## wurtzite ZnO in P63mc
HSE06@PBE results
theoretical band gap: 2.68 eV
expt.: band gap = 3.4 eV (0 K)

## CuInF2Cl2 in P4mm, #99
RPBE results
density of states within about 0.2 eV of the Fermi level: 0.227 states/eV per atom

## LiYTe2 in R3m, #160
r²SCAN results
hole mass (harmonic mean over directions): 1.061 m_e

## Co4AgCu3 in I4/mmm, +1.6% uniaxial strain along [001]
PBE results
volume: 12.3 Å³ per atom

## wurtzite AlAs in P63mc, #186
PET-OMAD-S+D3(BJ) (machine-learned potential) results
lowest optical phonon at the zone centre (negative if imaginary): 54.11 cm⁻¹

## Zr3Ag in Pm-3m, #221, (001) biaxial strain, ε = -1%
revPBE results
density of states within about 0.2 eV of the Fermi level: 1.395 states/eV per atom
mean Fermi velocity: 2.634 10⁵ m/s
energy relative to the unstrained cell: 1.707 meV/atom
mean in-plane stress, positive in tension: -1.060 GPa

## AgAu3Cu2Sn2 in Pm, #6, (001) biaxial strain, ε = +1.5%
PBE results
longest distance from Ag to its first shell of neighbours: 3.057 Å
strain normal to the (001) plane: -2.376 %

## ordered Sn0.5Ge0.5 in F-43m, #216
PET-OMat-S (machine-learned potential) results
shear modulus (Hill average): 27.00 GPa
Young's modulus (Hill average): 67.06 GPa
elastic constant C11: 67.46 GPa
elastic constant C12: 31.24 GPa
elastic constant C44: 35.28 GPa

## cubic perovskite SrNbO3
PBE results
remark: doubtful
density of states within about 0.2 eV of the Fermi level: 0.238 states/eV per atom

## TiMnSi in Pnma
PBE results
largest spin moment on one atom: 1.630 μB

## MoH6 in Im-3m, #229
rev-vdW-DF2 results
theoretical band gap: 0.00 eV

## Na2TiCl6 in Fm-3m, #225
PBE results
theoretical smallest direct gap: 2.009 eV

## HfNb3O8 in Immm, #71
SCAN results
remark: doubtful: it includes the strain energy of another functional's geometry
formation energy: -3.04 eV per atom

## InGaAl2P4 in P3m1, #156, (0001) biaxial strain, ε = -1.5%
PBEsol results
energy relative to the unstrained cell: 5.526 meV/atom
mean in-plane stress, positive in tension: -2.736 GPa

## PdAu2In3 in P3m1, #156
PBEsol results
formation energy: -0.10 eV per atom

## ordered In0.75Al0.25P in P-43m, #215, (001) biaxial strain, ε = -1.2%
r²SCAN results
electron effective mass: 0.15 electron masses